Computed values

SrHfIr2Al (I-4m2); DFT-HSE06; electronic density of states near the Fermi level (within about 0.2 eV) 0.421 states/eV per atom